[PBEsol on r2SCAN geometries] interstitially incorporated Li in amorphous ZrSiO4, charge +1, mean over cells (remark: not checked against measurements; a learned potential made the glass): migration barrier over 10 Å from the lowest-energy site = 0.97 eV
[vdW-DF2] CF3 on Ir(111) bearing a (2×2) quarter layer of O at fcc sites, coverage 0.98 per nm², intact (remark: not checked against measurements; a bond of the surface opens): adsorbate binding energy E_b (more negative = stronger binding) = -2.05 eV
[DFT-r2SCAN] am-InGaZnO4, O atom (bonded to 2 In and 2 Ga; 2.88 Å from the defect) at interstitial H (charge -1; as a hydroxyl; nearest metals In at 2.6 Å, Zn at 2.6 Å, Ga at 2.7 Å, In at 2.7 Å and In at 2.7 Å) (remark: such values missed their lab check; a learned potential made the glass; metals trap two of the electrons, and in HSE06 such forms are almost never as stable as charge +1): oxygen-17 quadrupolar coupling C_Q = 2.02 MHz, quadrupole asymmetry parameter η = 0.61
[PBEsol (partly with r2SCAN force constants) + T-matrix and Boltzmann transport] zinc-blende GaSb (F-43m), F on Sb's site, neutral, F relaxed off the site, like an interstitial beside a vacancy, 1e20 defects/cm³ (remark: the same calculation in r2SCAN missed its lab check; from a small supercell, whose images affect the defect strongly; the host's gap nearly or wholly closes in this functional; sensitive to a small gap between the defect's levels): average phonon-defect scattering rate at 0.5 THz = 0.57 ns⁻¹, average phonon-defect scattering rate at 1 THz = 19 ns⁻¹, average phonon-defect scattering rate at 1.5 THz = 73 ns⁻¹, average phonon-defect scattering rate at 2 THz = 100 ns⁻¹, average phonon-defect scattering rate at 3 THz = 100 ns⁻¹
[DFT-PBEsol] β-Si3N4(0001) with 6.0 NH2 and 6.0 NH per nm², band of the C-H stretch of CH2 bonded to C and N (the lower in wavenumber of 2 such; 4 modes per cell) at the reacting site after the step N-H* + Hf(NEtMe)4 → N-Hf(NEtMe)3* + HNEtMe, 1.5 nm² cell (remark: such values missed their lab check in r2SCAN+rVV10; the product may have lower forms): intensity-weighted mean harmonic frequency = 2805 cm^-1
[RPBE ΔSCF on r2SCAN+rVV10 geometries] pristine W(110), surface W atom (bonded to 10 W, and to F of the adsorbate; level with the adsorbate-free surface's top heavy atom; one of 4 alike) beside the adsorbed product of the step MoF6 → MoF5* + F*, coverage 0.88 per nm² (remark: its lab check passed, but had no case like this; the product may have lower forms): W 4f7/2 XPS peak position on a Fermi-referenced binding-energy scale calibrated with one measured line = 31.42 eV, binding energy offset of the tungsten 4f7/2 photoemission peak from the substrate's own peak = 0.03 eV
[r2SCAN ΔSCF on r2SCAN+rVV10 geometries] bare (110) surface of rutile TiO2, Cl atom (bonded to Ti of the surface) of the adsorbed product of the step MoO2Cl2 → MoO2Cl* + Cl*, coverage 0.87 per nm² (remark: not checked against measurements; the product may have lower forms): Cl 2p3/2 BE shift (reference: Cl attached to Mo in MoO2Cl2 vapor) = -2.60 eV, initial-state contribution to the Cl 2p3/2 core-level shift relative to Cl bonded to Mo in gas-phase MoO2Cl2 = -0.91 eV, Cl 2p3/2 final-state shift (screening part only) vs. Mo-bonded Cl in MoO2Cl2(g) = -1.69 eV
[ωB97M-V//ωB97X-D3(BJ)] gas-phase electron-impact dissociative ionization e + SnBr2I → SnBr2⁺ + I + 2e (remark: not checked against measurements): minimum energy thermochemically required for the reaction at 0 K = 10.27 eV
[ωB97M-V//ωB97X-D3(BJ)] the gas-phase dissociative electron attachment e⁻ + C4H2 → C2H⁻ + C2H, parent molecule: butadiyne (remark: not checked against measurements): minimum energy thermochemically required for the reaction at 0 K = 4.07 eV
[transition-state theory on optB88-vdW//r2SCAN+rVV10] bare TiN(100) surface, reaction BuCCH → C6H9* + H* (by C-H scission, on the surface's metal atoms; BuCCH = 1-hexyne), 1.16 nm² cell, gas at 10 Pa (remark: r2SCAN+rVV10 missed its lab check on sticking probabilities): Arrhenius activation energy for reaction from the adsorbed state (250 °C) = 1.04 eV, decadic logarithm of the rate coefficient in s⁻¹ for reaction out of the adsorbed state at 250 °C = 4.0, log10(k_rev/s⁻¹) at 250 °C = 7.1, base-10 logarithm of the reactive sticking coefficient, 250 °C = -5.6
[r2SCAN on r2SCAN+rVV10 geometries] (-111)-oriented monoclinic HfO2 after surface hydroxylation (2.3 × 10¹⁴ terminal and 2.3 × 10¹⁴ bridging OH groups/cm²), intact adsorbed SiHMe3, coverage 0.76 per nm²: vacuum-level shift upon adsorption (vs. the adsorbate-free surface) = -0.44 eV
[DD-PBE0] Cl-doped amorphous Ga-Zn-O (one Cl_O, Ga:Zn = 2:1), at an O site originally bonded to Ga at 1.87 Å, Ga at 1.90 Å, Ga at 1.94 Å (remark: a learned potential made the glass; not checked against measurements; one site in one model): energy of reaction of ½Cl2 with the oxygen vacancy of charge 0 to give a filled site of charge +1 (Fermi level at the bottom of the conduction band, negative if energetically favourable) = -0.86 eV, energy of reaction of ½Cl2 with the oxygen vacancy of charge +2 to give a filled site of charge +1 (Fermi level at the bottom of the conduction band, negative if energetically favourable) = -3.27 eV
[transition-state theory on rev-vdW-DF2//r2SCAN+rVV10 (no better than guessing on published processes)] wurtzite CoO(0001) with 5.7 bridging OH per nm² (a model of cobalt's native oxide) versus amorphous SiO2 with 4.1 OH per nm², initial uptake of bis(cyclopentadienyl)ruthenium with no inhibitor, precursor at 10 Pa (remark: this method missed its lab check on sticking probabilities; first steps on ideal surfaces, not a film's selectivity; one patch of a glass that a learned potential made; the slab has a lower form; this approach missed its lab check on selectivity; this method nearly closes the oxide's gap; uptake on oxidised Co is rough): log₁₀(r(oxidised Co)/r(SiO2)), T = 150 °C = 13.2, log₁₀(r(oxidised Co)/r(SiO2)), T = 250 °C = 10.0, log₁₀(r(oxidised Co)/r(SiO2)), T = 350 °C = 7.8
[rev-vdW-DF2//r2SCAN+rVV10] otherwise adsorbate-free Ge(111)-2×2 with adatoms, reaction H* + H* → H2(g) (recombinative desorption) at an adatom and the nearest rest atom (Ge-H and Ge-H), 1.66 nm² cell (remark: r2SCAN+rVV10 missed its lab check on barriers; other bonds change too): ΔE‡ = 1.09 eV, reverse activation energy from the adsorbed products = 0.93 eV
[transition-state theory on optB88-vdW//r2SCAN+rVV10] bare Mo(110) surface, reaction [C6H5N]H* + ZnEt2 → [C6H5N]ZnEt* + C2H6 (ZnEt2 = diethylzinc) at a full inhibitor layer of aniline (bound by aniline → C6H6N* + ½ H2; 2.6 per nm²), 1.54 nm² cell, gas at 10 Pa (remark: not checked against measurements; its electronic state is in doubt; with estimated vibrations): Arrhenius activation energy for reaction from the adsorbed state (250 °C) = 1.43 eV, decadic logarithm of the rate coefficient in s⁻¹ for reaction out of the adsorbed state at 250 °C = -0.6, log10(k_rev/s⁻¹) at 250 °C = -7.2, k_B T² d ln k_des/dT for the gaseous product at 250 °C = 0.35 eV, log10(k_des/s⁻¹) of the gaseous product at 250 °C = 10.1
[ωB97M-V//ωB97X-D3(BJ)] gas-phase conversion of MoBr4 to Mo(SiH3)Br3 via silylation by Si2H6 with release of SiH3Br (remark: not checked against measurements): Δ_rH(298 K) = -4.7 kJ/mol, ΔG_rxn (100 °C, 1 bar) = -9.8 kJ/mol, ΔG_rxn (200 °C, 1 bar) = -11.3 kJ/mol, ΔG_rxn (300 °C, 1 bar) = -12.8 kJ/mol, ΔG_rxn (400 °C, 1 bar) = -14.2 kJ/mol
[a collision-limit estimate on ωB97M-V//PBE0-D3(BJ)] gas-phase reaction [BH2(SMe)]2 → 2 BH2(SMe) (remark: not checked against measurements): log₁₀ of the upper-bound high-pressure-limit rate coefficient in s⁻¹ at 200 °C = 10.5, log₁₀ of the upper-bound high-pressure-limit rate coefficient in s⁻¹ at 300 °C = 12.0, log₁₀ of the upper-bound high-pressure-limit rate coefficient in s⁻¹ at 400 °C = 13.0
[LAK ΔSCF on r2SCAN geometries] amorphous indium gallium zinc oxide with an atomic ratio of In:Ga:Zn = 1:1:2, O atom (neighbours Ga at 1.84 Å (which has 4 O), Ga at 1.85 Å (3 O), In at 2.13 Å (6 O); 2.73 Å from the defect) at an O vacancy holding one H (charge +1; as H on metal; the missing O was bonded to 2 Ga and 1 Zn; nearest metals Ga at 1.8 Å, Ga at 2.1 Å, Ga at 3.2 Å, Zn at 3.4 Å and Zn at 3.4 Å) (remark: not checked against measurements; a learned potential made the glass; includes a lasting rearrangement of the glass; without the cell's charged background, about 0.2 eV higher per unit of positive charge): oxygen 1s core-level binding energy minus its mean value in the film without defects = 0.45 eV
[ωB97M-V/C-PCM//B3LYP-D4] aqueous reaction with reactants CH3C(O)OOH and SiH2(OH)(SiH2PH2) and products CH3COOH and SiH2(OH)(OSiH2PH2), undissociated molecules at 1 mol/L in pure water, no explicit solvent (remark: checked against only a few measurements): Gibbs free energy of reaction at 25 °C = -540.0 kJ/mol
[ωB97M-V/SMD//B3LYP-D4] second saddle point along the reaction path for In–Sb bond rupture by HBr in water-solvated In(OH)2(H2O)-SbH2 (cluster model for InSb), 3 further explicit waters, etchant at 1 mol/L, its parts already together, direct path with no adduct; at this point: In-Br forms and In-Sb breaks: WBI(In–Sb_leaving) = 0.59, central In atomic charge (IAO) = 1.36 e, IAO partial charge of the leaving antimony atom = 0.58 e, Wiberg bond index (WBI) for the incipient In–Br bond = 0.18
[DFT-r2SCAN] amorphous In-Ga-Zn oxide (In:Ga:Zn = 2:1:1), In atom (with a share of the trapped electrons; neighbours O at 2.11, 2.18, 2.20, 2.26 and 2.26 Å; nearest metal In at 2.87 Å; 1.86 Å from the defect) at an O vacancy (charge 0; the missing O was bonded to 3 In; nearest metals In at 1.7 Å, In at 1.9 Å, In at 2.3 Å, In at 3.1 Å and Ga at 3.3 Å) (remark: a learned potential made the glass): excess s-electron population in the atomic sphere over that of the same atom in the absence of the defect = 0.05
[rev-vdW-DF2//r2SCAN+rVV10] F-terminated Si(110) (one F per surface Si atom), etch step (*Si)SiF3 + *Si-F → *Si-*Si + SiF4(g) (SiF4 leaving, with a neighbour's F; once the site has reacted with 2 F2), 1.25 nm² cell (remark: r2SCAN+rVV10 missed its lab check on desorption; may include the relief of strain in an etched pit): ΔE_rxn (to separated products) = -1.02 eV, energy required to desorb the volatile reaction product = 0.23 eV
[rev-vdW-DF2//r2SCAN+rVV10] α-cristobalite SiO2(101) with 4.9 single Si-OH groups per nm², etch step (*O)3Si(OH) + HCl(g) → (*O)3SiCl + H2O(g) (HCl replacing OH), 1.63 nm² cell (remark: r2SCAN+rVV10 missed its lab check on barriers): E_a from the adsorbed state = 1.07 eV, transition-state energy vs. reactants at infinite separation = 0.67 eV, reverse activation energy from the adsorbed products = 0.71 eV, overall energy barrier, desorption included (largest energy rise from any state to any later state) = 1.07 eV
[r2SCAN+rVV10] bare Ru(0001), reaction MoO2Br2 → MoOBr2* + O*, 1.01 nm² cell (remark: not checked against measurements; a structure isn't fully relaxed; other bonds change too): energy change from isolated reactants to adsorbed products, surface annealed = -4.02 eV
[ωB97M(2)//PBE0-D3(BJ)] gas-phase reaction MoBr → Mo + Br: BDE_298 = 318.5 kJ/mol
[transition-state theory on rev-vdW-DF2//r2SCAN+rVV10] OH-terminated amorphous Ta2O5 (4.7 OH nm⁻²), reaction O-H* + Ru(EtCp)2 → O-Ru(EtCp)* + EtCpH (Ru(EtCp)2 = bis(ethylcyclopentadienyl)ruthenium) at a full inhibitor layer of trimethoxy(propyl)silane (bound by Si(nPr)(OMe)3 + H* → SiC5H13O2* + CH4O; 1.6 per nm²), 1.27 nm² cell, gas at 10 Pa (remark: not checked against measurements; an unconfirmed saddle; one patch of a glass that a learned potential made; the slab has a lower form; with estimated vibrations): Arrhenius activation energy for reaction from the adsorbed state (250 °C) = 1.83 eV, decadic logarithm of the rate coefficient in s⁻¹ for reaction out of the adsorbed state at 250 °C = -4.8, base-10 logarithm of the reactive sticking coefficient, 250 °C = -16.3
[LAK + Landauer transport] P at the Σ5 (310)[001] symmetric tilt grain boundary in fcc Rh, interstitial, 1.09 solute atoms per nm² (remark: the same calculation in r2SCAN missed its lab check on pure metals' clean boundaries; may not be converged): solute-induced increase in specific grain boundary resistance = -0.014 fΩ m², resistance-area product = 0.489 fΩ m², ⟨R⟩, average electron reflection probability = 53.8 %, conductance per area from the Landauer formula = 1.101 ×10¹⁵ S/m²
[DFT-PBEsol] CaTiO3 (perovskite, 8 f.u.) with Al-for-Ti substitution (×1) and interstitial H (×1), lowest arrangement found, stress-free, space group P1, pseudocubic axes a ≤ b ≤ c (remark: the same calculation in PBEsol on the r2SCAN+rVV10 structure missed its lab check): a-axis high-frequency permittivity ε_∞ = 5.76, electronic dielectric constant ε_∞ along b = 5.81, c-axis electronic dielectric constant = 5.73
[ωB97M-V//ωB97X-D3(BJ)] gas-phase dissociative electron attachment e⁻ + InMe2(CF3) → InMe2 + CF3⁻ (remark: not checked against measurements): minimum energy thermochemically required for the reaction at 0 K = 1.06 eV
[scalar-relativistic Hartree-Fock] Cu–Ru pair (neutral atoms, isolated), lowest electronic state found, relative to the separate atoms (remark: not checked against measurements): V(r = 0.3 Å) = 8121.6 eV, V(r = 0.35 Å) = 5460.3 eV, V(r = 0.4 Å) = 3778.0 eV, V(r = 0.45 Å) = 2701.6 eV, V(r = 0.5 Å) = 1988.2 eV, V(r = 0.6 Å) = 1043.7 eV
[r2SCAN+rVV10] isolated Ir atom on a suspended pristine GaSe monolayer (remark: not checked against measurements; may not be converged; assumes that the spin changes freely): activation energy for penetration of the sheet from its lowest-energy site = 4.30 eV
[harmonic transition-state theory on RPBE//rev-vdW-DF2] the reaction CHOH* → HCO* + H* on Al/Co-terminated CoAl(110): decadic logarithm of the forward rate coefficient in s⁻¹ at 200 °C = 10.0, decadic logarithm of the forward rate coefficient in s⁻¹ at 300 °C = 10.7, decadic logarithm of the forward rate coefficient in s⁻¹ at 400 °C = 11.2, log10(k_rev/s⁻¹) at 300 °C, per site at unit coverages = 1.1